Calculated properties

Within LAK on r2SCAN geometries, a Zn atom (bonded to 4 O at 1.93 to 2.15 Å) in amorphous Ga-Zn mixed oxide with a molar Ga-to-Zn ratio of 1:5 (defect-free quenched configuration #4) (remark: such values missed their lab check; a learned potential made the glass) is found to have a zinc-67 quadrupolar coupling C_Q of -20.9 MHz.